Simulation summary

r2SCAN predicts that ScPt on a ZnO(101̄0) substrate has a specific interface energy γi of -2.17 J/m^2.
r2SCAN+rVV10 gives B₁₃C₂(0001) (R3̄m) on a NdB₆(111) (Pm3̄m) substrate an ideal work of separation of 3.76 J/m^2, a minimum interfacial distance of 1.72 Å and a work function of B₁₃C₂ minus that of NdB₆ of 1.37 eV.
r2SCAN gives crystalline Al₃Ta/a-Al₂O₃, with 2 interfacial O atoms per nm² (remark: a learned potential made the glass; this method failed its lab check) an effective metal work function of 3.854 eV.
r2SCAN+rVV10 with HSE06 band edges predicts that R-3m Al4C3(0001) on P42/mnm TiO2(110) has a valence band offset Ev(Al₄C₃) − Ev(TiO₂) of 2.51 eV and a conduction band offset Ec(Al₄C₃) − Ec(TiO₂) of 1.28 eV.